monoclinic PdNiGe₂ (P2₁/m, No. 11), (010) surface plane, slab thickness = 7.0 Å; PBEsol; N(E) within ~0.2 eV of EF 0.448 states/eV per atom
BaCuSb (P63/mmc), (11-20) surface, 4.5 Å film; N12 (remark: doubtful: it includes the strain energy of another functional's geometry); specific surface energy 0.54 J/m2
Cu3AsS4 (P-43m), Ir substituting for Cu, 1 in 12; r2SCAN; N(E) within ~0.4 eV of EF 0.344 states/eV per atom
tetragonal La₂Ir₄GeAs₃ (P-4m2, No. 115), neutral germanium on the arsenic site (Ge_As) (5-fold site), 30-atom supercell, referenced to the pure elements; PET-OMat-S (machine-learned potential); defect formation energy -0.10 eV
monoclinic Ga₅AlAsSb₅ (Pm, No. 6); Hartree-Fock; calculated largest energy gap near the Fermi level 5.822 eV; calculated ε(lowest unoccupied) − ε(highest occupied) 5.822 eV
monoclinic K₂HgCl₄ (C2/m, No. 12), (010) surface plane, slab thickness = 4.2 Å; HSE06; calculated minimum direct band gap 4.821 eV
cubic BaCaZnIn (F-43m, No. 216), (110) surface plane, slab thickness = 13.9 Å; r2SCAN; vacuum work function 2.86 eV
Mg2SiO4 (Fd-3m), Sn substituting for Mg, 1 in 16; MS-B86bl (remark: doubtful: it includes the strain energy of another functional's geometry); substitution energy 6.28 eV
Ba2Au6Ge3 (P-62m), (10-10) surface, 6.8 Å film; HSE06; vacuum work function 2.99 eV
hexagonal WS₃ (P6/mmm, No. 191); PBEsol; heat of formation -0.07 eV per atom
hexagonal KLiS (P6₃/mmc, No. 194), (11-20) surface plane, slab thickness = 6.2 Å; PBEsol; specific surface energy 0.54 J/m2
monoclinic Nb₄MoW₃B₄ (Cm, No. 8); TM; N(E) within ~0.4 eV of EF 0.318 states/eV per atom